Simulation summary

| Crystal | Space group | Case | Method | Workfunction [eV] | measured |
|---|---|---|---|---|---|
| (011) AuCd-type PtMo surface | - | - | r2SCAN meta-GGA | 4.80 | - |
| (0001) rhombohedral CuCo4Ti3 surface | R-3m | - | r2SCAN meta-GGA | 4.61 | - |
| (11-20) D019 GaFe3 surface | - | - | r2SCAN meta-GGA | 4.17 | - |
| (001) orthorhombic Pb3Sr7N2 surface | Pmna | - | r2SCAN meta-GGA | 2.15 | - |
| (21-31) rhombohedral SnBi6O12 surface | R-3 | - | r2SCAN meta-GGA | 5.44 | - |
| (10-10) hexagonal HfLa3Sb5 surface | P6_3/mcm | - | r2SCAN meta-GGA | 3.31 | - |
| YPt5Al2 | I4/mmm | (112) surface | r2SCAN meta-GGA | 4.32 | - |
| FePt2 | I4/mmm | (102) surface | r2SCAN meta-GGA | 4.88 | - |
| (112) orthorhombic Fe5DyB2 surface | Immm | - | r2SCAN meta-GGA | 3.92 | - |
| (110) tetragonal Bi2TlO6 surface | P4_2/mnm | - | r2SCAN meta-GGA | 6.50 | - |
| (211) tetragonal AuMg2 surface | I4/mcm | - | r2SCAN meta-GGA | 3.87 | - |
| (105) tetragonal Ir2DySi2 surface | I4/mmm | - | r2SCAN meta-GGA | 4.05 | - |
| (111) Cu3Au-type Ir3Ti surface | - | - | r2SCAN meta-GGA | 5.01 | - |
| (10-12) hexagonal AlSc2 surface | P6_3/mmc | - | r2SCAN meta-GGA | 3.68 | - |
| (10-11) rhombohedral Ru4Ti3Si surface | R-3m | - | r2SCAN meta-GGA | 4.08 | - |
| (02-21) rhombohedral Al3CuNb2 surface | R-3m | - | r2SCAN meta-GGA | 4.34 | - |
| LaNiSi2 | Cmcm | (131) surface, no spin | r2SCAN meta-GGA | 3.47 | - |
| (310) body-centered cubic molybdenum surface | - | - | r2SCAN meta-GGA | 3.84 | work function 4.13 eV ((310) face, relative to emitter average, field emission) |
| (10-12) trigonal FeMn4Ge3 surface | P-31m | - | r2SCAN meta-GGA | 4.39 | - |
| (211) tetragonal TlTh2 surface | I4/mcm | - | r2SCAN meta-GGA | 3.55 | - |
| (112) orthorhombic CoMnSi surface | Pnma | - | r2SCAN meta-GGA | 4.61 | - |
| Zr3Al2O | P4132 | (310) surface | r2SCAN meta-GGA | 3.71 | - |
| (11-20) rhombohedral Ga2AgLi2 surface | R-3m | - | r2SCAN meta-GGA | 4.01 | - |
| Sr2Rh5B4 | Fmmm | (133) surface | r2SCAN meta-GGA | 3.44 | - |